DFT results

Crystal	Space group	Case	Theory	Remark	Result
SrCu2SiS4	I-42m	+2.4% biaxial strain in the (001) plane	DFT-HSE06	-	lowest optical phonon at the zone centre (negative if imaginary) 43.54 cm⁻¹
cubic Ba2 Fe1 O6 Ta1	Fm-3m	lattice parameters set to Ba2AlTaO6 values	BLYP	-	magnetic moment 0.49 μB per atom
rhombohedral Al2 Ca3 Se6	R3	-	rSCAN	-	hole mass (harmonic mean over directions) 2.965 m_e
tetragonal Cd2 O1 S1	I-42d	-	r2SCAN+D3(BJ)	-	formation energy -0.99 eV per atom
tetragonal Hf1 O4 Ti1	I4_1md	-	DFT-r2SCAN	-	volume 11.5 Å³ per atom
tetragonal Al1 Ta2	I4/mmm	-	DFT-PBEsol	without LO-TO splitting	highest zone-center phonon 309 cm⁻¹
La3SnO	Pm-3m	+0.8% biaxial strain in the (001) plane	SevenNet-0 (machine-learned potential)	-	volume 26.3 Å³ per atom
Mg3Zn3GeSe8	C2/m	-	DFT-r2SCAN	-	mean distance from the Se site to its first shell of neighbours 2.675 Å
tetragonal Mg1 Pt3 Ti2	P4/mmm	-	EAM (force field)	doubtful: it relaxed to a cell whose proportions differ from the given one's by over 8%	lowest optical phonon at the zone centre (negative if imaginary) 42.34 cm⁻¹
LaRuZn	P-6m2	-	DFT-PBEsol	-	density of states within about 0.2 eV of the Fermi level 0.635 states/eV per atom; Drude plasma energy (mean over directions) 3.377 eV; Drude plasma energy (in the basal plane) 3.472 eV; Drude plasma energy (along c) 3.179 eV; resistivity times mean free path, ρλ (mean over directions) 16.85 10⁻¹⁶ Ω m²; resistivity times mean free path, ρλ (in the basal plane) 16.57 10⁻¹⁶ Ω m²
NiAs-type IrSn	-	-	optB86b-vdW	-	density of states within about 0.2 eV of the Fermi level 0.392 states/eV per atom; mean Fermi velocity 7.749 10⁵ m/s
tetragonal Al2 Cd1 La1 Zn1	I-4m2	-	DFT-HSE06	-	computed band gap 0.00 eV
orthorhombic Al4 N1 P3	Amm2	-	HSE03	-	computed smallest direct gap 0.282 eV
ZrAuPb	P-6m2	on the lattice of ZrAuGa	DFT-r2SCAN	-	mean distance to the nearest neighbour 2.670 Å; mean distance from the Pb site to its 3 nearest neighbours 2.557 Å
BaPbMo2O6	Fm-3m	-	PET-OMat-S (machine-learned potential)	doubtful: the cell and its end members may not have kept one structure	energy of mixing from BaMoO3 and PbMoO3 in the Pm-3m structure 1.051 meV/atom
MgZnS2	R3m	-	HSE06+BSE	-	refractive index at 589 nm with excitons 2.402